First-principles data

Task: estimate the GGA-PBE result for LuF3 (P-3m1).
Answer: lattice constant a 3.873 Å, ρ 6.975 g cm⁻³, nearest-neighbor distance averaged over all atoms 2.204 Å and longest F–X distance (X = first-shell neighbor) 2.413 Å
When LuF3 (Pnma) is measured, the density is 8.44 g/cm³.

Task: estimate the GGA-PBE result for a two-dimensional crystal of RuPO3.
Answer: total magnetic moment per atom 0.1 μB/atom

Q: What does GFN1-xTB (tight binding) give for alpha-Si3N4 (under biaxial strain of -0.5% in the (0001) plane)?
A: The mh* (harmonic average over directions) is 2.416 m_e.

Task: estimate the PBE+SOC result for a two-dimensional crystal of VReS4 (using the MoReS4 cell parameters).
Answer: valence band maximum below the vacuum level 5.6 eV